S diffusion along the coincidence interface of Rh(111) with TiN(001), matched at 16:11 surface cells, rotated by 4.3°, TiN strained by 2.4% and -0.8%
functional: DFT-r2SCAN
remark: this method missed its lab check; an idealized interface
migration energy of the S–vacancy pair on Rh sites along [1̄01]: 1.18 eV
migration energy of the S–vacancy pair on Rh sites along [12̄1]: 1.18 eV
E_m of the S interstitial/interstitialcy along [1̄01]: 1.40 eV
E_m of the S interstitial/interstitialcy along [12̄1]: 1.40 eV